Crystal & System & Theory & Smallest Ru–F Wiberg bond index (WBI) & Maximum Ru–F Wiberg bond index & Lowest Ru–OH Wiberg bond index & Maximum ruthenium–hydroxide bond order (Wiberg) \\
\hline
[RuF₃(OH)₃]²⁻ anion in water & S = 1 state in an octahedral environment & ωB97M-V/SMD//B3LYP-D4 with no outer waters & 0.35 & 0.43 & 0.61 & 0.66 \\